DFT results

| Compound | Space group | Functional | Result |
|---|---|---|---|
| rock-salt YSb | - | r2SCAN | G_VRH 40.50 GPa; Hill-averaged Young's modulus 100.3 GPa; c11 152.5 GPa; c12 19.54 GPa; c44 28.73 GPa; polycrystalline Poisson's ratio ν (Hill average) 0.238 |
| Y6P5Bi | C2/m | PET-OMAD-S (machine-learned potential) | G_VRH 50.50 GPa; Hill-averaged Young's modulus 125.7 GPa; highest Gamma-point phonon wavenumber of the calculated cell 322.5 1/cm; polycrystalline Poisson's ratio ν (Hill average) 0.245; polycrystalline longitudinal sound velocity 5.297 km s⁻¹; isotropic aggregate VS 3.080 km s⁻¹ |
| Ta8V8Fe5Co3 | P422 | MACE-MPA-0 (machine-learned potential) | G_VRH 55.44 GPa; Hill-averaged Young's modulus 150.3 GPa; highest Gamma-point phonon wavenumber of the calculated cell 254.0 1/cm; formation energy referenced to the P4/nbm phases of TaVCo and TaVFe 9.224 meV atom⁻¹; polycrystalline Poisson's ratio ν (Hill average) 0.355; polycrystalline longitudinal sound velocity 4.674 km s⁻¹ |
| Pb2Cd2Sn4TeS7 | Cm | PET-OMat-S (machine-learned potential) | G_VRH 11.73 GPa; Hill-averaged Young's modulus 30.37 GPa; highest Gamma-point phonon wavenumber of the calculated cell 241.4 1/cm; formation energy referenced to the Imma phases of PbCdSn2Te4 and PbCdSn2S4 -2.374 meV atom⁻¹; polycrystalline Poisson's ratio ν (Hill average) 0.294; polycrystalline longitudinal sound velocity 2.672 km s⁻¹ |
| WB4 | Immm | MACE-MPA-0 (machine-learned potential) | G_VRH 193.1 GPa; Hill-averaged Young's modulus 465.3 GPa; highest Gamma-point phonon wavenumber of the calculated cell 819.1 1/cm; polycrystalline Poisson's ratio ν (Hill average) 0.205; polycrystalline longitudinal sound velocity 7.721 km s⁻¹; isotropic aggregate VS 4.705 km s⁻¹ |
| Nb3VIr4 | I4/mmm | PET-OMAD-S (machine-learned potential) | G_VRH 100.2 GPa; Hill-averaged Young's modulus 266.9 GPa; highest Gamma-point phonon wavenumber of the calculated cell 246.8 1/cm; formation energy referenced to the P4/mmm phases of NbIr and VIr 23.50 meV atom⁻¹; polycrystalline Poisson's ratio ν (Hill average) 0.332; polycrystalline longitudinal sound velocity 5.131 km s⁻¹ |
| Rh3NiZn4 | P4/mmm | PET-OMat-S (machine-learned potential) | G_VRH 68.62 GPa; Hill-averaged Young's modulus 180.3 GPa; c11 213.4 GPa; c12 135.3 GPa; c13 133.9 GPa; c33 220.8 GPa |
| TiNb3Co4Cu2 | Amm2 | PET-OMat-S (machine-learned potential) | G_VRH 54.27 GPa; Hill-averaged Young's modulus 147.6 GPa; highest Gamma-point phonon wavenumber of the calculated cell 293.7 1/cm; polycrystalline Poisson's ratio ν (Hill average) 0.360; polycrystalline longitudinal sound velocity 5.505 km s⁻¹; isotropic aggregate VS 2.578 km s⁻¹ |